DFT results

Q: What does ωB97X-D3(BJ) give for the gas-phase insertion W(CH3)6 + SiCl2 → W(SiCl2CH3)(CH3)5?
A: The internuclear distance R(W-C) of the ruptured bond in the reaction product is 4.00 Å, the Mayer bond order (MBO) of the cleaved W–C bond in the product is 0.00, the new W–Si bond length in the product is 2.49 Å, the MBO of the newly formed W–Si bond in the product is 0.93, the new Si–C bond length in the product is 1.87 Å and the MBO of the newly formed Si–C bond in the product is 1.18.